C15b ZrNi$_5$
functional: rev-vdW-DF2
spin moment of Zr: 0.00 μB
spin moment of Ni: 0.00 μB

Zr$_3$Al (Pm$\bar{3}$m, #221)
functional: r2SCAN+D4
spin moment of Zr: 0.00 μB